Calculated properties

According to r2SCAN, indium arsenide (#216) (under uniaxial tension along [100], all other stress components relaxed) has a min. phonon freq. (30% tensile strain, small-supercell q-points, excl. Γ acoustic modes, imaginary if < 0) of 1.04 THz.
At the r2SCAN level, CaF2 (Fm-3m) (fluorite-type structure, in shear on (001) along [100], other stresses relaxed) (remark: past the first instability in r2SCAN) shows a lowest phonon frequency at 24.5% shear strain (small-supercell wavevectors, translational modes excluded, negative if imaginary) of -1.98 THz, a lowest phonon frequency at 28% shear strain (small-supercell wavevectors, translational modes excluded, negative if imaginary) of -2.71 THz, a lowest phonon frequency at 31.5% shear strain (small-supercell wavevectors, translational modes excluded, negative if imaginary) of -3.31 THz and a lowest phonon frequency at 35% shear strain (small-supercell wavevectors, translational modes excluded, negative if imaginary) of -3.92 THz.